Calculated properties

With r2SCAN meta-GGA, we obtain for S bound to the Si vacancy in orthorhombic RhSi (Pnma, no. 62) (S adjacent to 6 Rh and 2 Si) a shortest S-Rh distance of 2.39 Å, a shortest S-Si distance of 2.75 Å and a distance of S from the nearest ideal Si site (a vacated one) of 0.07 Å.